Computed values

Crystal & Symmetry & Theory & Result \\
\hline
La8GeAs5 & I-4 & r2SCAN+rVV10 & volume 27.8 Å³ per atom \\
Ti8O13 & R-3 & evGW0 & theoretical band gap 0.57 eV \\
Li2RhO3 & C2/m & r2SCAN+DMFT at 600 K & magnetic ions' share of the states at the poorer edge of the gap by DMFT, taken as 0 if there is no gap or a wide band sets it 0.00 % \\
SrIn2O4 & Pnma & DFT-r2SCAN & shear modulus 72 GPa; Young's modulus 185 GPa \\
rhombohedral BiAlO3 & R3c & G0W0 with spin-orbit coupling & theoretical band gap 3.93 eV \\
La3NiAlS7 & P6_3 & r2SCAN+DMFT at 600 K & magnetic ions' share of the states at the poorer edge of that gap 28 % \\
Ti3Ge2 & P4/mbm & DFT-r2SCAN & theoretical band gap 0.00 eV \\
Si2C2H3Cl5 & P-1 & DFT-r2SCAN & formation energy -0.85 eV per atom \\